## monoclinic La4N2Se3 (space group C2/c), Sb atom occupying a Se lattice site (14-fold site), 1 out of 12
r2SCAN meta-GGA results
substitution energy: 3.5 eV

## rhombohedral aluminium chloride (AlCl3) (space group R-3), ultrathin sheet, 4-layer
r²SCAN+D3(BJ) results
remark: doubtful
m_h* (harmonic average over directions): 2.038 m₀

## trigonal Ta2Mo2Se5Te3 (space group P3m1), I atom occupying a Te lattice site (site 1 of 3), 1 out of 9
r²SCAN+rVV10 results
density of states within about 0.4 eV of the Fermi energy: 0.298 states/eV per atom
maximum local spin moment: 0.432 μB

## tetragonal Ca5Au4In (space group P4/mmm), (110) slab, 10.1 Å slab
HSE12s results
remark: doubtful: it includes the strain energy of another functional's geometry
surface energy: 0.6 J m⁻²

## MgPd3P (space group P21/m)
PET-MAD-S 1.6 (machine-learned potential) results
remark: without LO-TO splitting
highest optical phonon frequency at Γ: 409 cm⁻¹

## hexagonal ZrZn3 (space group P6_3/mmc)
MS-B86bl results
remark: doubtful: it includes the strain energy of another functional's geometry
ΔH_f: -0.3 eV/atom

## tantalum diarsenide (TaAs2), (101)-cut slab, ≈10 Å thick, As → Ge substitution at the outermost As sites
N12 results
theoretical bandgap: 0.0 eV

## tetragonal BaMgGa3 (space group I-4m2), (100) slab, 13.5 Å slab
HISS results
electron work function: 3.5 eV

## TiAgAl2 (space group I-4m2), neutral Al vacancy (site 2 of 2), 36-atom cell, from the pure elements
r2SCAN meta-GGA results
E_f: 1.8 eV

## tetragonal Ta2AuAl (space group P4mm), (110) slab, 4.0 Å slab
DFT (PBEsol) results
surface energy: 2.0 J m⁻²

## rhombohedral FeCo4Ni2 (space group R3m), (11-20) slab, 6.1 Å slab
DFT (PBEsol) results
surface energy: 2.8 J m⁻²

## monoclinic Cd6SSe2Te3 (space group Cm)
vdW-DF3-opt1 results
ΔH_f: -0.5 eV/atom